Computed values

Q: What does r2SCAN give for Zr5Mn4Rh in P4/mmm?
A: The g(E_F) is 0.92 per eV per atom.